Computed values

At the r2SCAN level, HfIr (Cmcm) shows a 400–700 nm absorption cross section per volume of a sphere in water in the small-particle limit of 13 μm²/μm³ and a 700–1350 nm absorption cross section per volume of a sphere in water in the small-particle limit of 4.3 μm²/μm³.